Simulation summary

| Compound | Symmetry | System | Theory | Magnetization M [μB/atom] |
|---|---|---|---|---|
| Ba2LaRuO6 | R-3, no. 148 | at 10 GPa | WC | 0.30 |
| AgCdVO4 | Pnma, no. 62 | - | PBE+U | 0.00 |